CrRh2Sn (Fm-3m) by vdW-DF-cx => DOS near E_F (about ±0.2 eV) 0.709 states/eV per atom, mean magnitude of the group velocity on the Fermi surface 2.371 10⁵ m/s, spin polarisation in the vicinity of the Fermi level 63.16 %, maximum spin magnetic moment on a single atom 3.001 Bohr magnetons
NbW2Se4Te2 (P3m1) by rVV10 => DOS near E_F (about ±0.2 eV) 0.529 states/eV per atom
Ba3 Bi1 Na3 Sb2 (P-62m) by PET-OMat-S (machine-learned potential) => B_0 24 GPa
Al2 As3 In2 N1 (Amm2), strained +6.75% in shear between [100] and [001] by HSE => calculated bandgap 0.0 eV